DFT results

amorphous 1:3:2 indium-gallium-zinc oxide, O atom (neighbours Ga at 1.84 Å (which has 4 O), Zn at 1.93 Å (4 O), In at 2.15 Å (5 O)), defect-free quenched configuration #6, spectral broadening 1 eV, measured ZnO peak used as the energy calibration standard by r²SCAN with half a core hole (remark: not checked against measurements; a learned potential made the glass) => peak absorption cross section at the oxygen K edge (1st peak out of 3) 1.06 Mb, O K-edge absorption cross section at the 2nd of 3 peaks 0.79 Mb, σ_abs at the 3rd of 3 O K-edge peaks 0.44 Mb
amorphous GaZnO_x (Ga/Zn = 1/5), O atom (neighbours Zn at 1.94 Å (which has 4 O), Zn at 1.97 Å (4 O), Zn at 2.03 Å (4 O), Zn at 2.07 Å (5 O)), defect-free quenched configuration #4, spectral broadening 1 eV, measured ZnO peak used as the energy calibration standard by r²SCAN with a full core hole (remark: not checked against measurements; a learned potential made the glass) => peak absorption cross section at the oxygen K edge (1st peak out of 3) 1.05 Mb, O K-edge absorption cross section at the 2nd of 3 peaks 1.06 Mb, σ_abs at the 3rd of 3 O K-edge peaks 0.39 Mb
amorphous 1:4:1 indium-gallium-zinc oxide, O atom (neighbours Ga at 1.84 Å (which has 4 O), In at 2.05 Å (5 O), Zn at 2.06 Å (5 O)), lower-energy rearrangement of defect-free quenched sample 6, with a broadening of 1 eV, photon energies calibrated to the peak measured for ZnO by r²SCAN with a full core hole (remark: not checked against measurements; a learned potential made the glass) => peak absorption cross section at the oxygen K edge (1st peak out of 3) 1.01 Mb, O K-edge absorption cross section at the 2nd of 3 peaks 0.61 Mb, σ_abs at the 3rd of 3 O K-edge peaks 0.52 Mb
a-InGaZnO4 (cooling rate 270 K/ps), O atom (neighbours Ga at 1.86 Å (which has 4 O), Zn at 2.06 Å (5 O), In at 2.22 Å (6 O)), defect-free quenched configuration #7, spectral broadening 1 eV, measured ZnO peak used as the energy calibration standard by r²SCAN with half a core hole (remark: not checked against measurements; a learned potential made the glass) => peak absorption cross section at the oxygen K edge (1st peak out of 3) 1.21 Mb, O K-edge absorption cross section at the 2nd of 3 peaks 1.14 Mb, σ_abs at the 3rd of 3 O K-edge peaks 0.41 Mb